Simulation summary

Compound	Space group	Method	Remark	E_form [eV/atom]
Hf3Pd2In3	#189	DFT (r2SCAN)	-	-0.5
CaCdTi4O8	Amm2	DFT (LDA)	doubtful: it includes the strain energy of another functional's geometry	-3.1